crystal, symmetry, system, functional, thermopower at 600 K for a doping level of 1e+18 cm⁻³ [uV/K], thermopower at 600 K for a doping level of 1e+19 cm⁻³ [uV/K], thermopower at 600 K for a doping level of 1e+20 cm⁻³ [uV/K], thermopower at 600 K for a doping level of 1e+21 cm⁻³ [uV/K]
Na2ZnGe2S6, Cc, holes, HSE06 + spin-orbit coupling, 666, 468, 276, 114